Crystal & System & Method & Remark & s contribution to the local spin moment in the PAW sphere [electrons] & l = 1 projected spin population in the atom's PAW augmentation sphere [electrons] & Local d spin magnetization in the PAW sphere [electrons] \\
\hline
amorphous form of InGaZnO4 & Zn atom (neighbours O at 1.88, 1.99 and 2.02 Å; nearest metal Ga at 2.84 Å; 1.96 Å from the defect) at an O vacancy (charge +1; the missing O was bonded to 1 Ga and 3 Zn; nearest metals Ga at 1.6 Å, Zn at 2.0 Å, Zn at 2.7 Å, Zn at 2.8 Å and Ga at 3.6 Å) & r2SCAN & a learned potential made the glass; this form is never the stable one in HSE06 & 0.009 & 0.027 & 0.023 \\